Computed values

According to r2SCAN, Sc3Rh4Ga2 (space group P-3m1) has a bare Drude plasma energy of 3.04 eV, a minimum unscreened plasma energy over polarizations of 2.48 eV, a lowest-energy plasmon of 13.93 eV, a solar-weighted absorptance of an optically thick sample of 47 %, a VLT (10 nm film) of 26 % and a spectral extent of optical hyperbolicity of 0.00 eV.
According to r2SCAN shifted to the HSE06 gap, KPu(SO4)2 (space group P-1) has an index of refraction at 589 nm along a principal axis tilted 22° from b of 1.65, a principal refractive index at 589 nm (37° from a) of 1.68 and a refractive index (589 nm, 38° from c) of 1.69.
According to r2SCAN, Pd2CuAu2 (space group C2/m) has a bulk resistivity times mean free path along the axis where the product is largest of 13.2 ×10⁻¹⁶ Ω m².
According to r2SCAN, CoPt5Sb (space group P4/mmm) has a Co spin moment magnitude (with SOC) of 2.36 Bohr magnetons.
At the r2SCAN level, Ta4GeP (space group P4/mcc) shows a minimum tantalum–phosphorus bond distance d_min of 2.56 angstrom and a distance between nearest germanium atoms of 2.59 angstrom.
According to r2SCAN, Ti3NS3 (space group P21/m) has an imaginary part of the dielectric constant due to interband transitions at 0.5 eV of 21, an imaginary part of the dielectric constant due to interband transitions at 0.75 eV of 16, an imaginary part of the dielectric constant due to interband transitions at 1 eV of 17, an imaginary part of the dielectric constant due to interband transitions at 1.25 eV of 24, an imaginary part of the dielectric constant due to interband transitions at 1.5 eV of 18 and an imaginary part of the dielectric constant due to interband transitions at 2 eV of 13.
According to r2SCAN shifted to the HSE06 gap + SOC, Sr3BiV3O12 (space group C2/m) has a photon energy hν at the 1 per micron onset of direct absorption of 4.09 eV, a theoretical blueshift of the absorption onset from the bandgap of 0.08 eV, a photon energy hν at the 10 per micron onset of direct absorption of 4.18 eV, an α at 589 nm (direct transitions only) of 0.00 per μm and a theoretical maximum power conversion efficiency of a 0.5 μm thick solar cell from direct absorption of 0.0 %.
At the r2SCAN level, Hf4CoNiP2 (space group Pm) shows a theoretical Eg (with SOC) of 0.00 eV.
According to r2SCAN, Zr5Ti (space group P-62m) has a shear modulus of 41.7 GPa, a tensile modulus of 109 GPa, a Poisson ratio of 0.31, a crystal density of 6.21 g/cm3, an inverse volume compressibility of 97.1 GPa and an elastic anisotropy (universal index) of 0.05.
According to r2SCAN, Nb2Ni2Ir (space group P4/mbm) has a plasma energy ħω_p of 3.47 eV, a √⟨v_F²⟩ of 4.20 ×10⁵ m/s, a resistivity–mean free path product (ρλ) of 17.7 ×10⁻¹⁶ Ω m², a minimum unscreened plasma frequency of 2.96 eV, a highest plasma frequency ωp in any direction of 4.30 eV and a ρ0λ along the best axis of 11.2 ×10⁻¹⁶ Ω m².
According to r2SCAN+U, FeAlIrO6 (space group P-31c) has a number of 2p electrons per oxygen atom in filled states of 5.0 and a mean energy of the filled oxygen 2p states measured from the Fermi level of -3.62 eV.
At the r2SCAN level, NaTiIO6 (space group P-31c) shows a bandgap (r2SCAN, SOC not included) of 2.65 eV.
At the r2SCAN level, Sc2NiCu (space group P4/mmm) shows a shear modulus of 43.2 GPa, a tensile modulus of 114 GPa, a Poisson ratio of 0.32, a crystal density of 5.42 g/cm3, an inverse volume compressibility of 105 GPa and an elastic anisotropy (universal index) of 0.03.
According to r2SCAN, Ca3Zn2In2 (space group Cmmm) has a principal component of the electric field gradient at the zinc site of 6.64 ×10²¹ V/m², a Zn quadrupolar asymmetry parameter ηQ of 0.02, a Zn quadrupolar coupling constant CQ (absolute value) of 19.6 MHz, a position of the highest-frequency peak in the zinc NQR spectrum of 5.87 MHz, a principal component of the electric field gradient at the indium site of 4.08 ×10²¹ V/m² and an In quadrupolar asymmetry parameter ηQ of 0.38.
At the r2SCAN level, BaSrAmSbO6 (space group P-1) shows an effective mass of holes at an angle of 29° to [1−11] of 2.6 mₑ, an effective mass of holes at an angle of 6° to [111] of 3.7 mₑ and an effective mass of holes at an angle of 15° to [10−1] of 6.7 mₑ.
According to r2SCAN+rVV10, ordered BaSe0.25S0.75 (space group P2/m) has a Bader partial charge averaged over Ba sites of 1.44 e, a Bader partial charge averaged over Se sites of -1.40 e and a Bader partial charge averaged over S sites of -1.45 e.
According to r2SCAN+rVV10, Hg(AsF6)Br (space group P1) has a Br quadrupolar coupling constant CQ (absolute value) of 376 MHz and a position of the highest-frequency peak in the bromine NQR spectrum of 209 MHz.
According to r2SCAN+rVV10, RbKGeTeSe2 (space group C2/m) has an energy above hull (E_hull) of 45 meV/atom, an atomization energy per atom of 3.18 eV per atom, a crystal density of 3.82 g/cm3 and a formation enthalpy with spin-orbit coupling of -0.892 eV per atom.
According to r2SCAN, Sc5Cr2C7 (space group Cmmm) has a distance between nearest carbon atoms of 1.34 angstrom, a minimum chromium–carbon bond distance d_min of 1.96 angstrom and a minimum scandium–carbon bond distance d_min of 2.19 angstrom.
At the r2SCAN+rVV10 level, SnAsI5 (space group P-1) shows an energy above hull (E_hull) of 10 meV/atom, an atomization energy per atom of 2.30 eV per atom, a crystal density of 5.05 g/cm3 and a formation enthalpy with spin-orbit coupling of -0.316 eV per atom.
At the r2SCAN+rVV10 level, Tl4PoO (space group P21/m) shows an average volume per atom of 31 Å3/atom.
According to r2SCAN+U, Ni3Nb(PO4)4 (space group Pm) has a mean Ni Bader volume of 8.9 Å^3, a mean Nb Bader volume of 9.3 Å^3, a mean P Bader volume of 2.8 Å^3 and a mean O Bader volume of 14.2 Å^3.
At the r2SCAN level, ScCuIn5 (space group P4/mmm) shows a 450 nm reflectance of 67 %, a 550 nm reflectance of 67 %, a 633 nm reflectance of 68 % and a 650 nm reflectance of 67 %.
At the r2SCAN level, CaAg6Zn6 (space group Immm) shows a CIELAB lightness L* of 91, a redness (a*) of 0.00, a CIELAB b* of 4 and a CIELAB chroma C* of 4.